First-principles data

pristine (111) facet of Ir, ordered monolayer of the carboxylic acid C9H18O2 (R-COOH → RCOO* + ½ H2, R = octyl), 5.24 molecules per nm², 1 per cell; r²SCAN+rVV10 on rev-vdW-DF2 geometries (remark: not checked against measurements); surface work function prior to functionalisation 5.64 eV
pristine (111) facet of Pt, ordered monolayer of the phosphonic acid C6H7O3P (R-PO(OH)2 → RPO3* + H2, R = phenyl), 3.75 molecules per nm², 1 per cell; optB88-vdW on rev-vdW-DF2 geometries (remark: not checked against measurements; noisy by about 0.05 eV); surface work function prior to functionalisation 6.00 eV